PBEsol run on Cu2PS4 in I-42m, +1.2% biaxial strain in the (001) plane finished: atomic volume = 19 Å³/atom
PBEsol run on copper(III) oxide (Cu2O3) in Fdd2 finished: Debye temperature derived from elastic moduli = 444.1 K
HSE06 run on La2Co4ZnGe3 in P-4m2 finished: atomic volume = 17 Å³/atom
r2SCAN+SOC run on TiMoSi2C4 in P3m1, at 4 GPa finished: density of states N(E) averaged over approximately EF ± 0.2 eV = 0.224 states/eV per atom
PBEsol run on HfTaAg in P4/nmm finished: atomic volume = 18 Å³/atom
PET-MAD-S 1.6 (machine-learned potential) run on YAgCuIn in F-43m finished: polycrystalline longitudinal elastic wave velocity vl = 3.729 km s⁻¹, transverse elastic wave velocity in the polycrystal = 1.778 km s⁻¹, Debye temperature derived from elastic moduli = 220.6 K
PET-OMat-S (machine-learned potential) run on Ag2MnPbSe4 in I-42m finished: formation energy from the elements = -0.3 eV/atom
WC run on InB3As2SbP in Pm finished: density of states N(E) averaged over approximately EF ± 0.2 eV = 0.226 states/eV per atom
r2SCAN-L run on Ga2Al2BN5 in R3m finished: formation energy from the elements = -0.9 eV/atom
GFN1-xTB (tight binding) run on Pb6CdTe7 in I4/mmm finished: incompressibility = 84 GPa
r2SCAN run on Ga7P2Bi2Sb3 in R3m (remark: without LO-TO splitting) finished: ω_max(Γ) = 354 1/cm
r2SCAN run on ScZr2MgN in P4/mmm, on the lattice of ScZr2ZnN finished: average nearest-neighbour interatomic distance = 2.381 Å, ⟨d⟩ from the Mg site to its 12 NNs = 3.119 Å